{"formula": "V₃Zr₃C", "sg": "Fd3̄m", "xc": "PBEsol", "density of electronic states g(E) within roughly 0.4 eV on either side of the Fermi level [states/eV per atom]": 1.204}
{"formula": "CuCaO₂", "sg": "P4/mmm", "case": "N dopant on an O site, on 1 of 16 sublattice sites", "xc": "BEEF-vdW", "density of electronic states g(E) within roughly 0.4 eV on either side of the Fermi level [states/eV per atom]": 0.321}
{"formula": "TaRuB", "sg": "Pmma", "case": "neutral Ta vacancy (11-fold site), 36-atom cell", "xc": "HSE06", "density of electronic states g(E) within roughly 0.4 eV on either side of the Fermi level [states/eV per atom]": 0.217}
{"formula": "AuZr₂C", "sg": "P6₃/mmc", "xc": "SOGGA", "density of electronic states g(E) within roughly 0.4 eV on either side of the Fermi level [states/eV per atom]": 0.710}
{"formula": "Ni₃Co₅Fe₂", "sg": "P3m1", "case": "Mn dopant on a Fe site (next to 3 Co, 6 Fe and 3 Ni), doped with 25% manganese", "xc": "PBEsol", "density of electronic states g(E) within roughly 0.4 eV on either side of the Fermi level [states/eV per atom]": 1.355, "spin polarisation near the Fermi level [%]": -24.00, "net μ_spin per cell [Bohr magnetons]": 22.83, "maximum site-projected spin moment [Bohr magnetons]": 2.121}
{"formula": "HfNbTe4", "sg": "P-3m1", "xc": "r2SCAN+rVV10", "density of electronic states g(E) within roughly 0.4 eV on either side of the Fermi level [states/eV per atom]": 0.436}
{"formula": "WTaSe₃Te", "sg": "Imm2", "case": "neutral Se antisite on the Te site, 24-atom supercell", "xc": "SG4", "density of electronic states g(E) within roughly 0.4 eV on either side of the Fermi level [states/eV per atom]": 0.429}
{"formula": "BaSrPdAg", "sg": "F-43m", "case": "neutral Sr vacancy, 32-atom cell", "xc": "SOGGA", "density of electronic states g(E) within roughly 0.4 eV on either side of the Fermi level [states/eV per atom]": 0.455}
{"formula": "AgAuSb", "sg": "F4̄3m", "case": "neutral interstitial C atom, 24-atom supercell", "xc": "mBEEF", "density of electronic states g(E) within roughly 0.4 eV on either side of the Fermi level [states/eV per atom]": 0.359}
{"formula": "Nb₃Al₄C₆", "sg": "R3̄m", "xc": "HSE06", "density of electronic states g(E) within roughly 0.4 eV on either side of the Fermi level [states/eV per atom]": 0.178}
{"formula": "Bi₃In₁₃", "sg": "Amm2", "xc": "HSE06", "density of electronic states g(E) within roughly 0.4 eV on either side of the Fermi level [states/eV per atom]": 0.428}
{"formula": "V₃Mn₂O₈", "sg": "C2/m", "xc": "r2SCAN+rVV10", "remark": "doubtful: the average over energy may be far from the value at the Fermi level itself, and can even change the other way", "density of electronic states g(E) within roughly 0.4 eV on either side of the Fermi level [states/eV per atom]": 0.296}
{"formula": "CdZnPt₈Mg₆", "sg": "Cmmm", "xc": "PBEsol", "density of electronic states g(E) within roughly 0.4 eV on either side of the Fermi level [states/eV per atom]": 0.234, "formation energy referenced to the I4/mmm phases of Mg₃Pt₄Zn and Mg₃Pt₄Cd [meV/atom]": 4.695}
{"formula": "ZrCuSn", "sg": "P31m", "case": "neutral Sn-on-Zr antisite, 27-atom cell", "xc": "HSE06", "density of electronic states g(E) within roughly 0.4 eV on either side of the Fermi level [states/eV per atom]": 0.340}
{"formula": "Al₅Ru₆P", "sg": "Immm", "case": "neutral Al monovacancy (site 1 of 3), 24-atom supercell", "xc": "PBEsol", "density of electronic states g(E) within roughly 0.4 eV on either side of the Fermi level [states/eV per atom]": 0.729}
{"formula": "Al₃Cu₂Ir", "sg": "P4/mmm", "case": "neutral Ir antisite on the Cu site, 24-atom supercell", "xc": "r2SCAN-L", "density of electronic states g(E) within roughly 0.4 eV on either side of the Fermi level [states/eV per atom]": 0.291}
{"formula": "NiCo₂Ir", "sg": "I4̄m2", "case": "neutral Ni monovacancy, 32-atom supercell", "xc": "r2SCAN", "density of electronic states g(E) within roughly 0.4 eV on either side of the Fermi level [states/eV per atom]": 0.790, "spin polarisation near the Fermi level [%]": -46.91, "net μ_spin per cell [Bohr magnetons]": 44.88, "maximum site-projected spin moment [Bohr magnetons]": 2.143}
{"formula": "NiAs-type SnIr", "xc": "r2SCAN+SOC", "density of electronic states g(E) within roughly 0.4 eV on either side of the Fermi level [states/eV per atom]": 0.447}
{"formula": "Hf5IrGa2", "sg": "Fmmm", "case": "neutral Hf vacancy (6-fold site), 32-atom cell", "xc": "PBEsol", "density of electronic states g(E) within roughly 0.4 eV on either side of the Fermi level [states/eV per atom]": 0.933}
{"formula": "Cd₄Ba₂Li₄SiGe₃", "sg": "Cm", "xc": "OFR2", "density of electronic states g(E) within roughly 0.4 eV on either side of the Fermi level [states/eV per atom]": 0.245}
{"formula": "Ga₂BaGe₂", "sg": "Cmcm", "case": "neutral Ga monovacancy, 30-atom supercell", "xc": "r2SCAN", "density of electronic states g(E) within roughly 0.4 eV on either side of the Fermi level [states/eV per atom]": 0.241}
{"formula": "Ru₂Cl₅Br", "sg": "Amm2", "case": "Te dopant on a Cl site (site 1 of 3), on 1 of 20 sublattice sites", "xc": "r2SCAN+D3(BJ)", "density of electronic states g(E) within roughly 0.4 eV on either side of the Fermi level [states/eV per atom]": 0.618}
{"formula": "NbTaN", "sg": "P3̄m1", "xc": "r2SCAN+SOC", "density of electronic states g(E) within roughly 0.4 eV on either side of the Fermi level [states/eV per atom]": 0.428}
{"formula": "tetracobalt nitride (Co₄N)", "sg": "Pm3̄m", "case": "C dopant on a N site, on 1 of 8 sublattice sites", "xc": "PBEsol", "density of electronic states g(E) within roughly 0.4 eV on either side of the Fermi level [states/eV per atom]": 1.224, "spin polarisation near the Fermi level [%]": -68.56, "net μ_spin per cell [Bohr magnetons]": 48.99, "maximum site-projected spin moment [Bohr magnetons]": 1.939}
{"formula": "SnIn₃Zn₄Ba₂", "sg": "P4̄m2", "xc": "vdW-DF3-opt1", "density of electronic states g(E) within roughly 0.4 eV on either side of the Fermi level [states/eV per atom]": 0.430}
{"formula": "Ta2Si", "sg": "Pnma", "xc": "r2SCAN+rVV10", "density of electronic states g(E) within roughly 0.4 eV on either side of the Fermi level [states/eV per atom]": 0.330}
{"formula": "NbCo2", "sg": "Fd-3m", "xc": "AM05", "density of electronic states g(E) within roughly 0.4 eV on either side of the Fermi level [states/eV per atom]": 1.524}
{"formula": "GaZn₄Au₃La₂", "sg": "P4̄m2", "xc": "r2SCAN", "density of electronic states g(E) within roughly 0.4 eV on either side of the Fermi level [states/eV per atom]": 0.587}
{"formula": "Al₈CuPt₂Ir", "sg": "C222", "case": "neutral Cu antisite on the Pt site (next to 8 Al and 2 Ir), 36-atom supercell", "xc": "HSE06", "density of electronic states g(E) within roughly 0.4 eV on either side of the Fermi level [states/eV per atom]": 0.343}
{"formula": "InSc₂Se", "sg": "R3̄m", "case": "Ga dopant on an In site, on 1 of 7 sublattice sites", "xc": "r2SCAN", "density of electronic states g(E) within roughly 0.4 eV on either side of the Fermi level [states/eV per atom]": 0.461}
{"formula": "Nb2W2Mo3C7", "sg": "P3m1", "xc": "HSEsol", "density of electronic states g(E) within roughly 0.4 eV on either side of the Fermi level [states/eV per atom]": 0.269}
{"formula": "kingstonite (Rh3S4)", "sg": "C2/m", "case": "neutral S vacancy (site 1 of 4), 42-atom cell", "xc": "r2SCAN", "density of electronic states g(E) within roughly 0.4 eV on either side of the Fermi level [states/eV per atom]": 0.283}